{"formula": "CaRb2Se2O8", "sg": "No. 166", "case": "-2.25% (0001) biaxial strain", "xc": "DFT-PBEsol", "remark": "doubtful", "hole effective mass m_h* harmonically averaged over directions [m₀]": 2.921}
{"formula": "InB3N4", "sg": "No. 38", "xc": "DFT-PBEsol", "hole effective mass m_h* harmonically averaged over directions [m₀]": 0.553}
{"formula": "PbCO3", "sg": "No. 59", "xc": "LMBJ", "remark": "doubtful", "hole effective mass m_h* harmonically averaged over directions [m₀]": 3.485}
{"formula": "Zr3GeO8", "sg": "No. 121", "case": "P = 1.5 GPa", "xc": "GLLB-SC", "remark": "doubtful", "hole effective mass m_h* harmonically averaged over directions [m₀]": 2.222}